Calculated properties

Nd[B(OH)4](SO4)·2H2O (space group #11) by r²SCAN+rVV10 => formation energy -1.73 eV/atom
SnPt9Ti2 (space group #123) by r2SCAN => formation energy -0.75 eV/atom
Cr2S3 (space group #166) by r²SCAN+rVV10 => formation energy -0.95 eV/atom; vs experiment: Cr2S3 (phase not stated): formation enthalpy = -110 kcal/mol (298 K)
In5AgSe8 (space group #5) by r²SCAN+rVV10 => formation energy -0.63 eV/atom